First-principles data

ZnIn2SnO6 (R3) (-1.2% uniaxial strain along [0001]) was studied in PBEsol+D3, where its average volume per atom equals 12.0 A^3/atom.
Cd5S2Se2Te (R3m) was studied in hybrid DFT (HSE06), where its average volume per atom equals 22.8 A^3/atom.